DFT results

compound  case  method  remark  binding energy (positive if bound) relative to interstitial H 7.0 Å into the 4H-SiC (Fermi level at the VBM of 4H-SiC) [eV]  binding energy (positive if bound) relative to interstitial H 7.0 Å into the 4H-SiC (Fermi level at mid-gap of 4H-SiC) [eV]  binding energy (positive if bound) relative to interstitial H 7.0 Å into the 4H-SiC (Fermi level at the CBM of 4H-SiC) [eV]
O on C's site with added H near the interface of SiO2 on the polar faces of 4H-SiC  4.2 Å into the 4H-SiC from interface 1, the Si face, (0001), of 4H-SiC against SiO2  HSE06  one site in one model; not checked against measurements  -0.75  2.05  0.81